Calculated properties

orthorhombic Au2CoZn8 (Immm) was studied in r²SCAN (remark: metallic, and in good metals electrons carry most of the heat), where its B/G equals 3.56, its longitudinal acoustic velocity equals 3.87 km s⁻¹, its shear sound velocity equals 1.75 km s⁻¹, its average acoustic velocity equals 1.97 km s⁻¹, its Debye temperature equals 240 K and its amorphous limit of the lattice thermal conductivity equals 0.69 W m-1 K-1.

Within r²SCAN, rhombohedral Mg4Pd5Sn4 (R3m) (remark: metallic, and in good metals electrons carry most of the heat) is found to have a B/G of 2.74, a longitudinal acoustic velocity of 4.42 km s⁻¹, a shear sound velocity of 2.19 km s⁻¹, an average acoustic velocity of 2.46 km s⁻¹, a Debye temperature of 272 K and an amorphous limit of the lattice thermal conductivity of 0.67 W m-1 K-1.